Task: estimate the r2SCAN result for Os2Pt in R-3m.
Answer: density 22.07 g/cm³, energy above competing phases 9 meV/atom, cohesive energy 7.30 eV/atom and states at Fermi level 0.91 per eV per atom

Q: What does PBEsol with the coupling to phonons give for LiYCu2P2 in P-3m1?
A: The Sommerfeld coefficient γ is 1.23 mJ/(mol K²).

Task: estimate the r2SCAN+rVV10 result for TlYS2 in R-3m.
Answer: volume 25.8 Å³ per atom

Q: What does G₀W₀@r2SCAN (with r2SCAN's spin-orbit coupling added) give for BaAl2Se4 in P4/nbm?
A: The calculated least direct gap by G0W0 with spin-orbit coupling is 4.77 eV and the calculated excess of the least direct gap over the band gap by G0W0 with spin-orbit coupling is 0.11 eV.

Q: What does r2SCAN+rVV10 give for Rb2Hg3Sn2F12 in R-3?
A: The calculated Kane energy of the transition across the least direct gap is 3.16 eV.

Task: estimate the r2SCAN result for CaYBe4Si4 in P4/mmm.
Answer: lowest optical vibration at Γ -56 cm⁻¹ and highest vibration at Γ, without the longitudinal shift 512 cm⁻¹

Task: estimate the r2SCAN result for YRh4B in P6/mmm.
Answer: calculated band gap 0.00 eV

Task: estimate the r2SCAN+rVV10 result for MgGa2Br8 in P-3m1.
Answer: volume 28.9 Å³ per atom

Task: estimate the r2SCAN+rVV10 result for mercury thioindate in Fd-3m.
Answer: net moment 0.00 μB per atom

Q: What does r2SCAN give for CsLi(N3)(OH) in Pnma?
A: The volume is 16.1 Å³ per atom.

Q: What does HSE06 give for Li3NbS4 in Pm-3m?
A: The calculated band gap is 0.00 eV.

Q: What does PBEsol, at 300 K with vibrations give for HoHf3TaC5 in R3m?
A: The volume at 300 K with vibrations by PBEsol is 12.54 Å³ per atom.

Q: What does PBEsol give for Heusler Cu2ZrAl in Fm-3m?
A: The resistivity at 300 K is 17.4 μΩ cm.

Q: What does G₀W₀@r2SCAN give for YAgCdP2 in P3m1 (start: r²SCAN)?
A: The least direct gap by G0W0 from r2SCAN is 1.30 eV and the excess of the least direct gap over the band gap by G0W0 from r2SCAN is 0.12 eV.

Task: estimate the r2SCAN+rVV10 result for NHF6 in R3m.
Answer: volume 12.2 Å³ per atom

Task: estimate the r2SCAN with independent particles and HSE06's gap, where absorption reaches 1 per μm result for MgZn2P2 in P-3m1 (remark: by direct transitions alone, 1.50 eV above the indirect gap).
Answer: photon energy at which absorption reaches 1 per μm 2.74 eV

Q: What does r2SCAN, harmonic give for BaVO3F in Pnma?
A: The lowest optical phonon at Γ (negative if imaginary) by r2SCAN is 42 cm⁻¹, the highest phonon at Γ without the LO shift by r2SCAN is 995 cm⁻¹, the lowest phonon among the waves that double the cell (negative if imaginary) by r2SCAN is 27 cm⁻¹, the most imaginary phonon (negative, or 0 if there is none) by r2SCAN is 0 cm⁻¹, the top of the phonon spectrum by r2SCAN is 1006 cm⁻¹ and the mean phonon frequency by r2SCAN is 332 cm⁻¹.

Q: What does r2SCAN give for ScRh2Tl in Fm-3m?
A: The volume is 16.8 Å³ per atom.

Q: What does r2SCAN give for BeSnN2 in Pna2_1?
A: The mean electron mass is 0.24 electron masses.

Task: estimate the HSE06, on the structure from r2SCAN+rVV10, of the electrons alone, at long wavelengths result for CaAuCl3 in P2/m.
Answer: birefringence in HSE06 0.200 and refractive index in HSE06 1.705

Q: What does r2SCAN+rVV10 give for ThBiPo in Pnma?
A: The density is 10.98 g/cm³, the energy above competing phases is 120 meV/atom, the cohesive energy is 4.56 eV/atom and the states at Fermi level is 0.85 per eV per atom.

Task: estimate the r2SCAN result for Ca2Pb7F18 in P4_2/mnm.
Answer: static permittivity 21.7

Q: What does r2SCAN give for HfTiN2 in P6_3/mmc?
A: The energy of formation is -1.88 eV per atom.

Task: estimate the r2SCAN+D4, averaged at 300 K result for Ga4GeSiS4 in P3m1.
Answer: mean hole mass 0.41 mₑ

Task: estimate the r2SCAN, for the best-conducting or the mean polarisation result for Li5Hg3 in P4/mmm.
Answer: energy of the lowest plasmon for the best-conducting or the mean polarisation 7.34 eV

Task: estimate the r2SCAN result for NaCa3SiSb in Pmc21.
Answer: volume 28.5 Å³ per atom

Task: estimate the r2SCAN result for GaRhO3 in Pna2_1.
Answer: energy of formation -1.44 eV per atom

Task: estimate the HSE06 result for Zr(HPO3)2 in P-3m1.
Answer: calculated least direct gap 6.02 eV

Q: What does PBEsol give for NbGaAl2 in I4/mmm?
A: The resistivity at 300 K of a square wire 8 nm wide is 67.0 μΩ cm.

Task: estimate the the learned potential PET-MAD, at its own relaxed structure and not DFT's result for ThAuSn in P6_3mc.
Answer: volume in a learned potential, at its own relaxed structure 25.62 Å³ per atom, formation energy in a learned potential, at its own relaxed structures -0.731 eV per atom and energy above rivals in a learned potential, at its own relaxed structures 37 meV per atom

Q: What does r2SCAN+rVV10 give for SrSnGeSe3S in P2_1/m?
A: The energy of formation is -0.92 eV per atom.

Task: estimate the r2SCAN result for KLiZn2As2 in P-6m2.
Answer: net moment 0.00 μB per atom